First-principles data

crystal  symmetry  case  theory  remark  result
H/β-Si3N4(0001) (reconstructed, no other adsorbates, H coverage 9.3 nm⁻²)  -  1.50 nm² cell  HSE06//r2SCAN+rVV10  a rebuilt layer, which a real surface needn't reach  highest occupied energy level in the top half of the slab with respect to vacuum -5.93 eV; local LUMO energy in the slab's upper half (vacuum level as zero) -1.75 eV
GeO2 (amorphous)  -  reaction Ge-O + HCl → Ge-Cl + H-O of one molecule with one Ge-O bond, at one 1.75 Å bond picked for a low transition state, with the attacked Ge bonded to 4 O, and the leaving O to 2 Ge at an angle of 119° to the bond  rev-vdW-DF2 on r2SCAN+rVV10 geometries  the same calculation in r2SCAN+rVV10 missed its lab check on reaction energies; a learned potential made the glass  product-state energy with the free molecule plus empty glass as the zero of energy (negative = more stable) -0.36 eV
hydroxylated α-Al2O3(0001) surface bearing 15.3 bridging OH per nm²  -  reaction O-H* + O-Mg(OH)* → (O)2Mg* + H2O (condensation; following O-H* + MgCp2 → O-Mg(C5H5)* + CpH and then O-Mg(C5H5)* + H2O → O-Mg(OH)* + CpH; the grafted Mg is bonded to one O and two OH of the surface), 1.37 nm² cell  rev-vdW-DF2//r2SCAN+rVV10  not checked against measurements  activation energy 0.29 eV; transition-state energy relative to the adsorbed products 0.02 eV; overall ΔE‡ including the desorption step (greatest rise from any state to any that follows it) 1.31 eV
h-BN  P63/mmc  Mg on B's site next to Si on B's site, at the measured lattice, charge +1, spin 1/2, about C1 symmetry, nucleus: Si with 4 N at 1.63 to 1.99 Å, part of the defect, 4.05 Å from the atom with the most spin  HSE06  the isotropic part lacks core polarization  isotropic part of the ²⁹Si hyperfine tensor -9.47 MHz; anisotropic part b of the silicon-29 hyperfine interaction (where A∥ = a + 2b) -2.39 MHz
indium zinc oxide (amorphous, 5 In per 1 Zn)  -  O atom (bonded to 3 In and 1 Zn; to 2 In and 1 Zn without the defect; 3.47 Å from the defect) at an O vacancy (charge 0; the missing O was bonded to 3 In; nearest metals In at 1.5 Å, In at 1.9 Å, In at 2.7 Å, In at 2.8 Å and Zn at 2.9 Å)  r2SCAN  not checked against measurements; a learned potential made the glass; with the core hole its sign may differ  O 1s XPS binding energy shift (initial-state approximation) referenced to the mean of all O sites in the defect-free film 0.66 eV; initial-state ΔBE(O 1s) vs. the same atom without the defect 0.37 eV
gaseous Mo(C6H6)(CO)  -  name: (benzene)(carbonyl)molybdenum  G0W0@ωB97X-D3(BJ)//ωB97X-D3(BJ)  not checked against measurements  E_B of occupied level 7 (numbered from the HOMO, degenerate levels grouped) 14.3 eV; E_B of occupied level 8 (numbered from the HOMO, degenerate levels grouped) 14.9 eV; E_B of occupied level 9 (numbered from the HOMO, degenerate levels grouped) 14.9 eV; E_B of occupied level 10 (numbered from the HOMO, degenerate levels grouped) 16.0 eV; E_B of occupied level 11 (numbered from the HOMO, degenerate levels grouped) 17.5 eV; E_B of occupied level 12 (numbered from the HOMO, degenerate levels grouped) 17.6 eV
ZrCp2Cl2 adsorbed on Al-terminated D023-ZrAl3(110)  -  -  detailed balance with unit sticking on r2SCAN+rVV10//rev-vdW-DF2  the same calculation in rev-vdW-DF2 missed its lab check on binding energies  log10 k_des (s⁻¹) at 200 °C 6.9; log10 k_des (s⁻¹) at 300 °C 8.7; log10 k_des (s⁻¹) at 400 °C 9.9
reaction of HfH2Cl2 with H2 to form HfH3Cl and HCl in the gas phase  -  -  ωB97X-D3(BJ)  -  entropy change of the reaction at 298 K and 1 bar 19.6 J/(mol K); reaction zero-point energy change ΔE_ZPE 2.7 kJ/mol
sinoite (disilicon dinitride oxide)  -  defect pair of a phosphorus-for-silicon substitution and a boron-for-silicon substitution, charge 0, C1 symmetry, local vibrational mode: the highest of 2, mainly a stretch of O-P  r2SCAN  may lie within the host's longitudinal optical band  fraction of the mode's kinetic energy on one O atom 1.48 Å from the defect P atom 0.53; proportion of the vibrational mode's kinetic energy localised on the phosphorus of the defect 0.34
hexagonal lanthana  -  nickel-for-lanthanum substitution, net spin 5 μB at charge +2 and 4 μB at charge +1  HISS  the same atoms are lower as another defect; the spin is unsure  mass-weighted structural difference ΔQ = (Σ m_i ΔR_i²)^½ between charge states +2 and +1 3.72 amu^½ Å; largest single-atom relaxation between charge states +2 and +1 0.21 Å
amorphous In-Zn oxide (In:Zn = 1:2)  -  Zn atom (bonded to 4 O; 2.98 Å from the defect) at an O vacancy holding one H (charge -1; as H on metal; the missing O was bonded to 2 In and 2 Zn; nearest metals Zn at 1.9 Å, In at 1.9 Å, Zn at 2.4 Å, In at 2.6 Å and Zn at 3.0 Å)  HSE06 on r2SCAN geometries  such values missed their lab check; a learned potential made the glass; it may ionize in a larger cell; metals trap two of the electrons, and in HSE06 such forms are almost never as stable as charge +1  QCC C_Q for Zn-67 18.4 MHz
non-crystalline SiOₓ of composition x = 1.75 (Si40O70 cell)  -  one HF molecule  transition-state theory on PBE0-D3(BJ) on r2SCAN+rVV10 geometries  not checked against measurements; the glass is a bond-switching model; may hold only below about 10^3 Pa; uncertain by an order of magnitude or more; a real film may be far more permeable; in some cells one of the path's saddles is unconfirmed, so the barrier may be too low  log₁₀[P/(mol m⁻¹ s⁻¹ Pa⁻¹)] for the dilute gas at 25 °C, 5-cell median -19.5
shorted Hf0.5Zr0.5O2-based FeCAP (Pca21 phase, (111) orientation) with Ir(111) electrodes  -  6 cation planes thick, ordered alloy, fcc Ir strained to fit the film, abrupt single-domain model, polarization counted from cubic fluorite, with 1/2 O removed and 1/2 N added for each outermost cation at its top interface, polarized toward the top interface  PBEsol with a finer k-mesh on r2SCAN+rVV10 geometries  not checked against measurements; includes any change in the interface's reconstruction  energy change from the stoichiometric interface (relative to O2 and N2 at 0 K, uncorrected) 2.45 eV per O replaced
HfH(NH)F adsorbed on Hf/N-terminated HfN(100)  -  -  rev-vdW-DF2  -  shortest Hf–N bond length between adsorbate and surface 2.27 Å; shortest adsorbate-surface Hf-Hf bond length 3.14 Å; shortest H–Hf bond length between adsorbate and surface 2.02 Å; shortest N–Hf bond length between adsorbate and surface 2.10 Å; d(Hf–F) in the adsorbate 1.93 Å; d(Hf–H) in the adsorbate 1.96 Å
c-indium(III) oxide  -  osmium-for-indium substitution, charge +1, spin 1, on the In site with 6 O at a mean 2.18 Å, about Ci symmetry, nucleus: In with 6 O at 2.11 to 2.22 Å, 3.83 Å from the atom with the most spin, mean of 2 alike  DD-PBE0 on HSE06 geometries  rough, as it's sensitive to the k-mesh; the isotropic part lacks core polarization  ¹¹⁵In isotropic hyperfine constant 26.5 MHz; b(¹¹⁵In) (A∥ = a + 2b) 1.33 MHz
conversion of adsorbed O3 to adsorbed O2 plus adsorbed oxygen on Ir(111) covered beforehand by 1.9 hfac per nm²  -  1.61 nm² cell, hfac: hexafluoroacetylacetonate  rev-vdW-DF2  not checked against measurements; the layer rearranges into a higher form than its reference, and a lower one may exist; an adsorbed state may be short-lived; it may split as it lands  reaction energy relative to isolated adsorbed species, without coadsorbate interactions -2.04 eV